Calculated properties

Task: estimate the r2SCAN result for Y$_2$Ni$_3$AgSi$_4$ [P$\bar{4}$m2].
Answer: hyperbolic bandwidth 0.00 eV and average interband ε₂ between 800 and 2500 nm 25

Task: estimate the r2SCAN result for Sr$_2$Ag$_3$Sn$_2$ [C2/m].
Answer: hyperbolic bandwidth 0.00 eV and average interband ε₂ between 800 and 2500 nm 24